Calculated properties

TiPd$_3$Zn [C2/c, no. 15] was studied in DFT-r2SCAN, where its permittivity at 633 nm (ε1) equals -0.89 and its permittivity at 633 nm (ε2) equals 21.